| formula | symmetry | case | method | formation energy [eV per atom] | measured |
|---|---|---|---|---|---|
| BeMn2O4 | Pnma | - | r²SCAN+U | -2.24 | - |
| MnS2 | Fd-3m | - | r²SCAN+rVV10 | -0.79 | MnS2 (hauserite, Pa-3): formation enthalpy = -223.8 kJ/mol (298.15 K) |
| lead aluminum chloride (Pb2AlCl7) | Pmn21 | - | r²SCAN+rVV10 | -1.60 | - |
| intermetallic Mn4RuPt3 | I4/mmm | - | GGA-PBE | -0.32 | - |
| silver aluminum chloride (AgAl2Cl7) | C2 | - | r²SCAN+rVV10 | -1.59 | - |
| intermetallic Rb4Pb9 | I4mm | - | GGA-PBE | -0.16 | - |
| BaCuGe2O6 | P-4 | - | r²SCAN | -1.89 | - |
| sodium strontium tantalum oxide (NaSr3TaO6) | R-3c | - | r²SCANh | -3.05 | - |
| SiF4 | I-43m | - | HSE06+D3 | -3.29 | - |
| Sr6CuS3 | R3m | no spin | r²SCAN | -1.47 | - |
| RbLi2ScSb2 | P-3m1 | - | r²SCAN | -0.83 | - |
| Rb3AlV2O8 | P-3m1 | - | r²SCAN+rVV10 | -2.66 | - |
| lithium silver selenide (Li7Ag5Se6) | P-4m2 | - | r²SCAN | -0.87 | - |
| Pr2BeSi2B3 | Cmmm | - | GGA-PBE | -0.57 | - |
| CrVO3F | Amm2 | - | r²SCAN+U | -2.58 | - |
| BaMgTe2 | I4/mcm | - | GGA-PBE | -1.28 | - |
| Mn6Ni16Si7 G-phase | - | - | r²SCAN | -0.52 | - |
| Mn4FeCr3F20 | P-1 | - | HSE | -2.93 | - |
| Cs5PtCl3 | P-62m | - | HSEsol | -1.31 | - |
| Cd2CoFeO6 | R-3 | - | r²SCAN+U | -1.13 | - |
| WIr3 | Pm-3m | - | GGA-PBE | -0.28 | - |
| TiMn2Ge2 | I4/mmm | - | r²SCAN | -0.22 | - |
| perovskite NaMnF3 | - | - | r²SCAN | -2.94 | - |
| NiCrO(PO4) | Pnma | - | r²SCAN | -2.15 | - |